Calculated properties

crystal  system  functional  remark  electron affinity (EA) [eV]
Sb8Te3S9  freestanding sheet  PBE0@PBE  doubtful  3.88